We ran r2SCAN on r2SCAN+rVV10 geometries on a surface Ru atom (bonded to 9 Ru, and to C of the adsorbate; level with the adsorbate-free surface's top heavy atom) beside intact adsorbed (benzene)(1,3-cyclohexadiene)ruthenium on clean Ru(0001) (adsorbed at an areal density of 0.99/nm²) (remark: partly dissociated, with a bond stretched by over 18%; at best metastable, as a reacted form is lower) and found that its ground-state q$_{Bader}$(Ru) is 0.12 e and its q$_{Bader}$(Ru) with the core hole (hole charge included) is -0.20 e.
When a surface Ru atom (bonded to 2 H, 6 Al and 4 Ru, and to B of the adsorbate; 0.2 Å above the adsorbate-free surface's top heavy atom) beside reacted B2H6 (split into B2H4 (on Ru) and 2 × H (on Ru)) on clean RuAl(110) slab (adsorbed at an areal density of 1.00/nm²) is calculated with r2SCAN on r2SCAN+rVV10 geometries (remark: other products may be lower), the ground-state q$_{Bader}$(Ru) is -1.35 e and the q$_{Bader}$(Ru) with the core hole (hole charge included) is -1.31 e.